## LiMg2Ag [Fm-3m], (110) surface, 4.7 Å film
WC results
vacuum work function: 3.59 eV